According to r2SCAN+rVV10, ZrCp(NMe2)3 adsorbed on Ge(100)-(2×1), with one H on each dimer atom (non-dissociative adsorption, θ = 0.78 nm⁻²) (remark: at best metastable, as a reacted form is lower in r2SCAN+rVV10) has a closest nonbonded contact between adsorbate N and surface H of 2.33 Å, a largest-magnitude change in Zr-C bond length on adsorption (signed) of -0.018 Å and a largest-magnitude change in Zr-N bond length on adsorption (signed) of 0.011 Å.